First-principles data

* willemite-II trisilicon tetranitride: PBE (remark: doubtful: it includes the strain energy of another functional's geometry) ΔE (vs. P63/m phase) 94.13 meV atom⁻¹
* beta-germanium(IV) nitride, relaxed from P63: MACE-MPA-0 (machine-learned potential) ΔE (vs. P63/m phase) 0.00 meV atom⁻¹